Computed values

α-cristobalite SiO2(101) with 4.9 single silanols per nm², band of the C-C stretch of CH bonded to two C and Hf (the lower in wavenumber of 2 such; one mode per cell) at the reacting site after the step O-Hf(C5H5)(NMe2)(OH)* + H2O → O-Hf(C5H5)(OH)2* + HNMe2 (earlier: HfCp(NMe2)3 binds at O-H and loses NMe2 as HNMe2, then H2O replaces the grafted group's NMe2 with OH, releasing HNMe2), 1.6 nm² cell by rev-vdW-DF2 (remark: the product may have lower forms) → mean internuclear distance r of the bonds taking part in the stretch 1.422 Å